AuSbO3 (space group C2/m) was studied in HSE06 + spin-orbit coupling, where its relaxation-time-normalized electrical conductivity of the undoped crystal at 300 K equals 0.00024 ×10¹⁸ per Ω m s, its relaxation-time-normalized electrical conductivity of the undoped crystal at 600 K equals 0.048 ×10¹⁸ per Ω m s and its relaxation-time-normalized electrical conductivity of the undoped crystal at 900 K equals 0.36 ×10¹⁸ per Ω m s.

Within r2SCAN, LaMg3 (space group Fm-3m) is found to have a ρ(300 K) of 20.0 μΩ-cm.

Holes in α-Bi2Ti4O11 was studied in HSE06 + spin-orbit coupling, where its absolute Seebeck coefficient S(T = 600 K) at doping level N = 1e+18 cm⁻³ equals 707 μV K⁻¹, its absolute Seebeck coefficient S(T = 600 K) at doping level N = 1e+19 cm⁻³ equals 508 μV K⁻¹, its absolute Seebeck coefficient S(T = 600 K) at doping level N = 1e+20 cm⁻³ equals 310 μV K⁻¹ and its absolute Seebeck coefficient S(T = 600 K) at doping level N = 1e+21 cm⁻³ equals 118 μV K⁻¹.

elpasolite Rb2NaErF6 was studied in r2SCAN, where its wavenumber ν̃ of the most intense IR line equals 416 cm⁻¹, its IIR of the strongest band equals 855 km/mol, its ΣI_IR equals 1743 km/mol and its highest infrared-active longitudinal optical mode frequency equals 475 cm⁻¹.

Ag2MgSiTe4 (space group I-42m) was studied in HSE06 + spin-orbit coupling, where its Seebeck coefficient S of the undoped material at 600 K equals -474 μV K⁻¹ and its Seebeck coefficient S of the undoped material at 900 K equals -217 μV K⁻¹.

Within r2SCAN + spin-orbit coupling, holes in LaAuO (space group P4/nmm) (remark: The undoped crystal's own electrons and holes change the coefficient by 10 μV/K or more up to 10¹⁹ per cm³ at 600 K and up to 10²⁰ at 900 K, and the second set's often at heavier doping and lower temperature too. Those values, of which some even have their sign reversed, hang on the gap, and on giving electrons and holes the same relaxation time. r2SCAN usually makes a gap too narrow. HSE06 gives these bands a gap of 0.34 eV) is found to have a maximum power factor divided by relaxation time at 300 K with a Seebeck coefficient magnitude of at least 100 μV/K of 7.0 ×10¹⁰ W/(m K² s).

BaPd5 (space group P6/mmm) was studied in r2SCAN, where its plasma frequency along the a axis equals 3.8 eV and its ħω_p,c equals 4.9 eV.

Within r2SCAN, Dy(SeO3)Cl (space group Pnma) (calculated at 600 K) is found to have a lattice contribution to the thermal conductivity of 1.2 W/m·K, a phonon thermal conductivity of the isotopically pure crystal of 1.2 W/m·K, a lattice thermal conductivity of a polycrystal with 100 nm grains of 1.1 W/m·K, a lattice thermal diffusivity of 0.56 mm²/s, a constant-volume heat capacity of 2.09 MJ/(m³ K) and a heat-capacity-weighted anharmonic phonon linewidth as a percentage of frequency of 7.5.